Computed values

[DD-RSH-CAM] BiInS3 (space group P21/m), interstitial H: (-1/+1) defect level above the top of the valence band = 1.79 eV, (-1/+1) defect level below the bottom of the conduction band = 0.29 eV
[r2SCAN with HSE06 band edges] orthorhombic zinc germanium nitride, Sm_Zn (remark: 4f levels left out): (0/+1) defect level above the top of the valence band = 3.22 eV, (0/+1) defect level below the bottom of the conduction band = 0.03 eV
[HSE06] Hf3O3N2 (space group Cmcm, no. 63), H_i (remark: further charges may be stable): (-1/+1) defect level above the top of the valence band = 2.93 eV, (-1/+1) defect level below the bottom of the conduction band = 1.65 eV
[HSE06] Sr2ScGaS5 (space group Cmc21, no. 36), H_i: (-1/+1) defect level above the top of the valence band = 2.31 eV, (-1/+1) defect level below the bottom of the conduction band = 0.62 eV
[HSE06] cubic ZnIn2S4 (space group Fd-3m), S on In's site: (0/+1) defect level above the top of the valence band = 0.94 eV, (0/+1) defect level below the bottom of the conduction band = 1.42 eV, (-1/0) defect level above the top of the valence band = 1.71 eV, (-1/0) defect level below the bottom of the conduction band = 0.65 eV
[r²SCAN] 4H-SiC (space group P63mc), P on C's site next to S on C's site: (+2/+3) defect level above the top of the valence band = 1.67 eV, (+1/+2) defect level above the top of the valence band = 1.98 eV, (0/+1) defect level above the top of the valence band = 2.57 eV
[r2SCAN with HSE06 band edges] Ag4P2S7 (space group C2/c), Cl on S's site, site 8f at 0.0 0.37 0.6: (-1/+1) defect level above the top of the valence band = 1.53 eV, (-1/+1) defect level below the bottom of the conduction band = 1.37 eV
[HSE06] ZrS2 (space group P63mc), Tb on Zr's site (remark: further charges may be stable; 4f levels left out): (-1/+1) defect level above the top of the valence band = 0.06 eV, (-1/+1) defect level below the bottom of the conduction band = 1.72 eV
[HSE06] lithium scandate (LiScO2) (space group I41/amd, no. 141), Sc_i: (+2/+3) defect level above the top of the valence band = 4.82 eV, (+2/+3) defect level below the bottom of the conduction band = 0.94 eV, (+1/+2) defect level above the top of the valence band = 5.30 eV, (+1/+2) defect level below the bottom of the conduction band = 0.46 eV
[HSE06] wurtzite CdTe (space group P63mc), Te on Cd's site (remark: further charges may be stable): (+1/+2) defect level above the top of the valence band = 0.16 eV, (+1/+2) defect level below the bottom of the conduction band = 1.45 eV, (0/+1) defect level above the top of the valence band = 0.41 eV, (0/+1) defect level below the bottom of the conduction band = 1.20 eV, (-2/0) defect level above the top of the valence band = 1.50 eV, (-2/0) defect level below the bottom of the conduction band = 0.11 eV
[DD-RSH-CAM] Mg2GaPN4 (space group Pmn21, no. 31), Si_Ga (remark: further charges may be stable): (-1/+1) defect level above the top of the valence band = 4.01 eV, (-1/+1) defect level below the bottom of the conduction band = 0.90 eV
[r2SCAN+rVV10 with HSE06 band edges] Ag2Ga2TeSe3 (space group C2), Te vacancy: (0/+2) defect level above the top of the valence band = 0.40 eV, (0/+2) defect level below the bottom of the conduction band = 0.97 eV, (-1/0) defect level above the top of the valence band = 0.63 eV, (-1/0) defect level below the bottom of the conduction band = 0.73 eV, (-2/-1) defect level above the top of the valence band = 1.20 eV, (-2/-1) defect level below the bottom of the conduction band = 0.17 eV
[r2SCAN with HSE06 band edges] BiIrS (space group P213), P on S's site: (-1/0) defect level above the top of the valence band = 0.01 eV, (-1/0) defect level below the bottom of the conduction band = 1.39 eV
[DD-RSH-CAM] beryllium hypophosphite (Be(H2PO2)2) (space group P41212, no. 92), V_H: (-1/+1) defect level above the top of the valence band = 5.88 eV, (-1/+1) defect level below the bottom of the conduction band = 4.38 eV
[r2SCAN with HSE06 band edges] stannite CuZn2GaSe4, F_Se: (-1/+1) defect level above the top of the valence band = 1.32 eV, (-1/+1) defect level below the bottom of the conduction band = 0.48 eV
[r2SCAN with HSE06 band edges] argyrodite Ag7PS6, Br_S, 4a (0.97, 0.97, 0.97): (-1/+1) defect level above the top of the valence band = 1.83 eV, (-1/+1) defect level below the bottom of the conduction band = 0.13 eV